Compound & Space group & System & Functional & Remark & Result \\
\hline
NH$_2$-terminated α-cristobalite SiO$_2$(101) at 4.9 NH$_2$ nm⁻² & - & etch step (*O)3Si(NH2) + HF(g) → (*O)3SiF + NH3(g) (HF replacing NH2), 1.63 nm² slab model & rev-vdW-DF2//r2SCAN+rVV10 & r2SCAN+rVV10 missed its lab check on barriers; the surface is metastable, as it has a lower form & activation energy E$_a$ with respect to the adsorbed reactant state 0.86 eV; E$_{TS}$ (relative to separated reactants) 0.21 eV; energy barrier for the back reaction from the adsorbed product complex 1.14 eV \\
hydrogen-terminated germanium (111) with one Ge-H bond per top-layer atom & - & etch step (*Ge)Si(OH)3 + HCl(g) → *GeH + SiCl(OH)3(g) (HCl breaking the last Si-Ge back bond), 1.25 nm² slab model & r2SCAN+rVV10 & its k-points omit Γ, so the gap may be too wide & lowest unoccupied energy level of the slab relative to vacuum after the reaction step and removal of any gaseous product -3.20 eV \\
β-Si3N4 & P63/m & Se on N's site, charge -2, spin 1/2, on the N site with 3 Si at a mean 1.74 Å, about C1 symmetry, nucleus: Si with 4 N at 1.70 to 1.75 Å, 5.51 Å from the atom with the most spin & r2SCAN on HSE06 geometries & this charge is never the stable one; the isotropic part lacks core polarization & ²⁹Si isotropic hyperfine coupling constant -17.8 MHz; axial spin-dipolar term b of the ²⁹Si A-tensor (A∥ = a$_{iso}$ + 2b) -1.07 MHz \\
interstitial H in amorphous In2O3 (in cells of 150 atoms) & - & 150-atom cell, configuration 6, Fermi energy at the conduction band edge, ½H$_2$ reference & r2SCAN & a learned potential made the glass; the activation energy is too high, to judge by measurements on In-Ga-Zn oxides & formation plus migration energy for long-range diffusion, from the lowest-energy site, charge state +1 -0.38 eV \\
reaction of adsorbed Rh(acac)3 with adsorbed O to Rh(acac)2* + CH$_3$C(O)$_2$CHC(CH$_3$)O* on Rh(100) & - & acac: acetylacetonate & RPBE//rev-vdW-DF2 & the path may rise further; only an estimate, as no saddle converged & activation energy relative to the separately adsorbed reactants 1.08 eV \\
diffusion of the pair of substitutional As and a vacancy on Si sites along the Σ11 (113)[1-10] symmetric tilt grain boundary in fluorite CoSi2 & - & - & PBEsol & not checked against measurements & defect segregation energy, E$_{seg}$, from the CoSi$_2$ bulk to the boundary (negative for attraction) -1.78 eV \\
GaN & - & boron–arsenic defect pair (B$_{Ga}$–As$_{N}$), charge +4, C1 symmetry, local vibrational mode: the 4th highest of 5 found about its light atoms, in a phonon gap & r2SCAN & its lab check passed, but had no case like this; further local modes may be missing & mode frequency (harmonic) 404 cm⁻¹; harmonic wavenumber ν̃ after ¹¹B → ¹⁰B isotope substitution of the defect boron atom 409 cm⁻¹; harmonic wavenumber after ¹⁴N → ¹⁵N isotope substitution at an N site 1.47 Å from the defect B atom 397 cm⁻¹ \\
zero-bias MIM junction of FE HfO$_2$(111) (Pca2_1) with Ru(0001) on both sides & - & 6 cation planes thick, hcp Ru strained to fit the film, abrupt single-domain model, polarization counted from cubic fluorite, with 1/2 F added for each outermost cation at its top interface, polarized away from the top interface & RPBE on r2SCAN+rVV10 geometries & not checked against measurements; includes any change in the interface's reconstruction & energy change from the stoichiometric interface (relative to F2 at 0 K, uncorrected) -2.89 eV per F added \\
amorphous indium gallium zinc oxide with an atomic ratio of In:Ga:Zn = 2:3:1 & - & Ga atom (bonded to 4 O at 1.81 to 1.87 Å) (the lower in coupling of 2 such), quenched sample no. 4, free of defects & r2SCAN & such values missed their lab check; a learned potential made the glass & ⁷¹Ga quadrupole coupling constant (C_Q) -16.0 MHz; asymmetry parameter η of the electric field gradient tensor 0.59 \\
amorphous Ga-Zn oxide (Ga:Zn = 2:1) & - & O atom (of a hydroxyl; neighbours Zn at 1.91 Å (which has 4 O), Zn at 1.95 Å (4 O), Zn at 2.07 Å (4 O); H at 1.017 Å; 1.02 Å from the defect) at interstitial H (charge +1; as a hydroxyl; nearest metals Zn at 2.2 Å, Zn at 2.4 Å, Zn at 2.5 Å, Ga at 2.7 Å and Zn at 2.9 Å), 1 eV broadening, energy scale calibrated to ZnO's measured peak & r2SCAN with a full core hole & such values missed their lab check; a learned potential made the glass & O K-edge absorption onset at a cross section of 0.25 Mb 533.64 eV; intensity-weighted mean energy of the O K-edge absorption (528–548 eV) 540.02 eV; O K-edge XAS peak position (1st of 3 peaks) 539.9 eV; absorption peak position E$_{peak}$ at the O K edge (peak 2 of 3) 543.8 eV; O K-edge XANES peak position (peak 3 of 3) 546.5 eV \\
4H-SiC & - & sulfur–boron defect pair (S$_{C}$–B$_{C}$), 4H polytype, charge 0, spin 1/2, on the hexagonal site of C and the quasi-cubic site of C, about C1 symmetry, nucleus: Si with 4 C at 1.88 to 1.89 Å, 2.72 Å from the atom with the most spin & PBEsol on HSE06 geometries & probably depends on the cell's size & net spin within the atom's Voronoi cell 0.047 electrons \\
TaP & #109 & isolated 0.57 nm thick (001) slab, asymmetric slab of 4 atomic layers, ordered O adlayer (9 atoms/nm²) on the Ta-terminated top surface, 300 K, transport along the higher-conductivity in-plane <100> direction & r2SCAN & not checked against measurements & ballistic conductance per unit width at E − E$_F$ = -0.2 eV 2.88 G₀/nm; ballistic conductance per unit width at E − E$_F$ = -0.1 eV 3.50 G₀/nm; ballistic conductance per unit width at E − E$_F$ = +0.1 eV 4.08 G₀/nm; ballistic conductance per unit width at E − E$_F$ = +0.2 eV 4.15 G₀/nm \\
β-Ga$_2$O$_3$ & - & gallium–calcium defect pair (Ga$_{i}$–Ca$_{Ga}$), net charge 0, at the Ga lattice position having 6 O atoms 1.94 to 2.07 Å away & r2SCAN & - & Q_Ga (Bader, single atom at r = 3.9 Å from the defect centre) 1.30 e; Q_O (Bader, single atom at r = 3.9 Å from the defect centre) -1.32 e; Q_Ga (Bader, single atom at r = 4.3 Å from the defect centre) 2.00 e; Q_O (Bader, single atom at r = 6.3 Å from the defect centre) -1.31 e \\
hydroxylated hexagonal La$_2$O$_3$(0001) surface at a coverage of 10.0 OH nm⁻² & - & C atom (bonded to H and 2 O, and to O of the surface) of intact adsorbed HCOOH, θ = 0.83 nm⁻² & r2SCAN on r2SCAN+rVV10 geometries & one of several forms of this termination; the surface is metastable, as it has a lower form; at best metastable, as a reacted form is lower; a bond of the surface opens; a little less sure, as it converged slowly & Bader charge of C with the core hole (hole charge included) 0.45 e; Bader electrons gained by the adsorbate upon core-hole creation (overestimates the charge transfer) 0.57 \\
amorphous SiBCN network in which 8% of the atoms are hydrogen (simulation cell Si$_{28}$B$_{24}$N$_{54}$C$_8$H$_{10}$) & - & reaction B-N + HBr → B-Br + H-N of one molecule with one B-N bond, at one 1.45 Å bond picked for a low transition state, with the attacked B bonded to 3 N, and the leaving N to 1 H and 2 B at angles of 104° and 118° to the bond, before the molecule comes & r2SCAN+rVV10 & the glass is a bond-switching model & Bader charge on the attacked B atom 2.28 e; atoms-in-molecules (AIM) net charge of the leaving nitrogen -2.00 e \\
Ni$_2$Al$_3$ & #164 & substitutional zirconium impurity at the aluminum site (Zr$_{Al}$), most stable of the symmetry-inequivalent sites, chemical-potential limits from the pure elements or the onset of spontaneous vacancies, other compounds neglected & PBEsol on r2SCAN geometries & not checked against measurements & Zr impurity formation energy in the Ni-rich limit, referenced to bulk Zr 0.10 eV; Zr impurity formation energy in the Al-rich limit, referenced to bulk Zr 1.14 eV \\
amorphous ZrO$_2$ network & - & reaction Zr-O + H2S → Zr-SH + H-O of one molecule with one Zr-O bond, final state of the reaction at one typical site: 2.18 Å bond, attacked Zr with 7 O neighbors, leaving O with 3 Zr neighbors, angles to the bond 102° and 103° & r2SCAN+rVV10 & a learned potential made the glass; other bonds change too; the attacked bond doesn't fully break & Bader charge on the attacked Zr atom 2.65 e; atoms-in-molecules (AIM) net charge of the leaving oxygen -1.34 e; QTAIM charge of the molecule's S atom -0.62 e; net Bader charge on the transferring H 0.64 e \\
wurtzite Al0.67Sc0.33N with Y on 16.7% of the cation sites & - & (0001) film at +1% biaxial strain, one quasi-random Al24Sc16Y8N48 cell, uniform polarization reversal through the layered hexagonal structure & r2SCAN+rVV10 & this method missed its lab check; real films switch at far lower fields & intrinsic coercive field from max. dE/dP along the path, forward switching 14.8 MV/cm; theoretical intrinsic coercivity from the steepest slope of the polarization-reversal path, backward 15.2 MV/cm \\
Cl/Al(110) at a coverage of 4.4 atoms/nm² & - & recoil ejection of AlCl from the surface, kick along the outward normal to the group fragment of 1 Al and 1 Cl as a whole with ligands that it shared with its neighbours, which has 7 Al-Al, 1 Al-Cl and 1 Cl-Al bonds to the surface and whose Al lies 2.12 Å below the highest atom, 0.90 nm² cell at 0 K, one trajectory after a recoil of 3.208 eV & r2SCAN molecular dynamics & - & largest displacement in the slab (as the fragment of 1 Al and 1 Cl comes clear) 0.17 Å \\
the gas-phase protolysis SiBr3OH + H2O → SiBr2(OH)2 + HBr & - & - & transition-state theory with Eckart tunneling on PBE0-D3(BJ)//ωB97X-D3(BJ) & the same calculation in ωB97M-V missed its lab check on rates; part of the path wasn't followed, so the barrier may be higher & decadic logarithm of the reaction rate constant in cm³ per molecule per second at 100 °C in the high-pressure limit -22.1; decadic logarithm of the reaction rate constant in cm³ per molecule per second at 200 °C in the high-pressure limit -20.5; decadic logarithm of the reaction rate constant in cm³ per molecule per second at 300 °C in the high-pressure limit -19.3; decadic logarithm of the reaction rate constant in cm³ per molecule per second at 400 °C in the high-pressure limit -18.5 \\
C & Fd-3m & Cl on C's site, net spin 2 μB at charge +1 and 3 μB at charge 0 & DD-r2SCAN & the spin is unsure; from an extrapolated curve; such barriers missed their lab check, and real ones can be far lower & ΔE$_b$ for electron capture, q = +1 (classical, from potential energy curves along the configuration coordinate) 1.44 eV \\
SiH$_2$Cl$_2$* dissociation to SiHCl$_2$* + H* on the Ru/Si termination of CsCl-type RuSi(110), Si-precovered at 14.4 nm⁻² & - & lateral cell area: 0.97 nm² & RPBE//rev-vdW-DF2 & not checked against measurements; the surface itself rearranges & ΔE$_{rxn}$ (species adsorbed separately) -0.39 eV \\
W(110)/amorphous Al$_2$O$_3$/W(110) with an excess of 6.2 O atoms nm⁻² & - & W atom (bonded to 1 H at 1.76 Å and 10 W at 2.62 to 3.21 Å; bonded to the added H; in the electrode's outer plane) at H on O's site (1.5 Å into the amorphous Al2O3 from the electrode's outer plane) in a stack & r2SCAN & one small model of the interface; the stack has a lower, rebuilt form; includes a wider rearrangement of the stack; atoms move off their sites & Bader atomic charge Q$_B$(W) in the electronic ground state 0.23 e \\
GaAs & - & zinc–gallium defect pair (Zn$_{Ga}$–Ga$_{As}$), charge 0, spin 1/2, about Cs symmetry, nucleus: Zn with 3 As at 2.39 to 2.40 Å, part of the defect, 3.13 Å from the atom with the most spin & PBEsol on HSE06 geometries & probably depends on the cell's size & ⁶⁷Zn quadrupolar coupling constant C$_Q$ 49.7 MHz; net spin within the atom's Voronoi cell 0.005 electrons \\
substitutional carbon (C_O) with additional hydrogen near the a-HfO$_2$/a-InGa$_3$Zn$_2$O$_8$ heterointerface & - & z = 6.8 Å into amorphous InGa$_3$Zn$_2$O$_8$, with z = 0 at interface 2 & HISS & one site in one model; includes a wider rearrangement of the stack; an unsure charge correction; not checked against measurements & H binding energy at fixed charge state q = +3 (free-atom reference, positive = bound) 3.94 eV \\
surface reaction HCOOH(ads) → HCOO(ads) + H(ads) on Ir(211) precovered with 1.6 ethylcyclopentadienyl groups per nm² & - & lateral cell area: 1.82 nm² & harmonic transition-state theory on rev-vdW-DF2 & this method missed its lab check on clean surfaces' barriers & log10 of the forward rate constant in s⁻¹ at 200 °C 13.0; log10 of the forward rate constant in s⁻¹ at 300 °C 13.1; log10 of the forward rate constant in s⁻¹ at 400 °C 13.1; lg(k$_{rev}$/s⁻¹) at 300 °C, site-normalised, unit coverages 2.3 \\
the reaction CH2NC* → CH2* + CN* on Si-terminated Mo5Si3(110) & - & - & optB88-vdW//rev-vdW-DF2 & not checked against measurements & ΔE$_{rxn}$ (species adsorbed separately) -0.51 eV \\
Ni2Si & Pnma & free-standing 0.57 nm diameter [010] nanowire, 9 atoms per repeat, as Ni6Si3 & PBEsol on rescaled r2SCAN geometries & functionals differ widely on its moments & maximum atomic magnetic moment 0.00 μB \\
amorphous indium gallium zinc oxide with an atomic ratio of In:Ga:Zn = 3:1:1 & - & O atom (neighbours Zn at 1.91 Å (which has 4 O), In at 2.04 Å (4 O), In at 2.11 Å (5 O); 2.33 Å from the defect) at an O vacancy (charge 0; the missing O was bonded to 2 In and 2 Zn; nearest metals Zn at 1.5 Å, In at 1.9 Å, In at 2.3 Å, Zn at 2.3 Å and Zn at 3.5 Å) & r2SCAN ΔSCF & not checked against measurements; a learned potential made the glass; it may ionize in a larger cell & E$_B$(O 1s) − ⟨E$_B$(O 1s, defect-free film)⟩ 0.16 eV \\
H interstitial near the interfaces of a HfO$_2$/SiO$_2$/Si(001) gate stack & - & 1.3 Å inside amorphous SiO$_2$ from interface 1 between SiO$_2$ and the upper (001) surface of Si, coordinated by 1 Si (q = +1) or 1 Si (q = -1) & TASK & one site in one model; its rebonding leaves an atom further out short of a bond; not converged with the cell's size; the same calculation in HSE06 missed its lab check & effective correlation energy U_eff at charge state 0 -0.25 eV \\
ZnTe & - & substitutional tin impurity at the zinc site (Sn$_{Zn}$), ground-state structure at each charge state q & DD-r2SCAN & not checked against measurements & relaxation volume in charge state 0 28.7 Å³; slope of the defect formation energy versus biaxial strain in the (001) plane (tensile positive) for charge state 0 -83 meV/%; slope of defect formation energy vs. axial tensile strain, uniaxial stress in the [110] direction, q = 0 -41 meV/% \\
Sc-doped GaN (P63mc, 6.25% of Ga sites substituted, 2.7×10²¹ cm⁻³) & - & regularly spaced neutral dopants, constrained to the pristine r2SCAN cell, no SO coupling & TASK on r2SCAN geometries & not checked against measurements & mean height above the valence-band top of the Sc d level resonant with the conduction band 5.78 eV; E$_{bottom}$(Sc d level in CB) − E$_V$ 5.23 eV; high-energy edge of the scandium d level in the conduction band, measured from the top of the valence band 6.93 eV; fractional occupation of the Sc d level in the conduction band 0.0 %; percentage scandium character of the resonant Sc d level in the conduction band 55 % \\